{"compound": "Zn₂Si₂P₂SbAs", "space_group": "P1", "method": "PBEsol+D3(BJ)", "remark": "doubtful: it includes the strain energy of another functional's geometry", "ZnSiPAs–ZnSiPSb mixing energy (Cc endmembers as reference) [meV atom⁻¹]": 12.04}